Simulation summary

Formula	Space group	System	lab value	Functional	Remark	Result
cubic ClCsO₄	-	-	-	diffusion Monte Carlo on cohesion (with LDA's fixed nodes, against r²SCAN)	-	change in cohesive energy on going from DFT to diffusion QMC -0.14 eV/atom
As₃Be₂PSi₂	C2, monoclinic	-	-	AFQMC on cohesion (against r²SCAN)	-	change in cohesive energy on going from DFT to auxiliary-field QMC 0.01 eV/atom
C₆F₈	P2₁/c, monoclinic	-	-	G₀W₀@r²SCAN	-	smallest direct bandgap in single-shot GW (G₀W₀) with spin–orbit effects 6.64 eV; calculated G₀W₀+SOC gap difference E_g(direct) − E_g(fundamental) 0.00 eV
Cd₃Ga₂Se₆	R3, rhombohedral	-	-	DFT-r2SCAN	-	rigidity modulus 16 GPa; elastic modulus 41 GPa
La₂MgMnO₈Sr₂	Pmm2, orthorhombic	-	-	DFT-r2SCAN	-	ΔH_f -3.15 eV/atom
Mn2RhPb	I-4m2	(103) surface	-	DFT-r2SCAN	-	surface energy σ 0.96 J m⁻²
AlSSi	R3̄m, rhombohedral	-	-	diffusion Monte Carlo on cohesion (with LDA's fixed nodes, against r²SCAN+rVV10)	-	change in cohesive energy on going from DFT to diffusion QMC -0.15 eV/atom
Al₂S₂Se₂Zn (101) surface	Imma, orthorhombic	-	-	DFT-r2SCAN	-	surface energy σ 0.52 J m⁻²
Al₅Ni₂Zr	I4/mmm, tetragonal	-	-	DFT-r2SCAN	-	rigidity modulus 95 GPa; elastic modulus 230 GPa
Ag₂SiTe₄Zn (001) surface	I4̄, tetragonal	-	-	DFT-r2SCAN	may be polar	surface energy σ 0.42 J m⁻²
ScMn2B2	I4/mmm	-	-	DFT-r2SCAN	-	volume per atom 11.0 Å^3/atom
cubic SiSr₂	Fm3̄m, cubic	-	-	DFT-HSE06	-	calculated E_g^dir 0.77 eV; calculated electronic band gap E_g with SOC included 0.74 eV
D022-Ga₃Ti	I4/mmm, tetragonal	-	-	DFT-r2SCAN	-	bulk modulus B_0 113 GPa
NaCl-type SnTe	-	-	band gap = 0.3 eV (0 K)	DFT-HSE06	-	calculated band gap 0.20 eV
AlMgO₄Sc	R3m, rhombohedral	-	-	diffusion Monte Carlo on cohesion (with LDA's fixed nodes, against r²SCAN)	-	change in cohesive energy on going from DFT to diffusion QMC -0.04 eV/atom
chalcopyrite CuGaTe₂	I4̄2d, tetragonal	-	bulk modulus = 44 GPa (chalcopyrite)	DFT-r2SCAN	-	bulk modulus B_0 55 GPa
Bi₂NdNi₂ (112) surface	P4/nmm, tetragonal	spin-restricted	-	DFT-r2SCAN	-	surface energy σ 0.73 J m⁻²
CaCo₂H₆	P6/mmm, hexagonal	-	-	DFT-r2SCAN	-	calculated band gap 0.00 eV
LuMnSi	Pnma	-	-	PBEsol+DMFT at 600 K with a fixed double counting	-	share of the density of states projected onto magnetic ions at the poorer gap edge in dynamical mean-field theory (0 if there is no gap or a wide band sets it) 0.00 %
LiNb₂O₅	Cmcm, orthorhombic	-	-	DFT-HSE06	-	calculated band gap 0.00 eV
YSc(BO3)2	R-3	-	-	DFT-r2SCAN	-	calculated band gap 5.16 eV
Ti5Pb3	Cmcm	-	-	DFT-r2SCAN	-	volume per atom 20.0 Å^3/atom
BaFSe	C2/m, monoclinic	-	-	DFT-HSE06	-	calculated E_g^dir 2.98 eV
ZrRh3Ge2	P63/mmc	-	-	DFT-r2SCAN	-	magnetic moment 0.00 μB per atom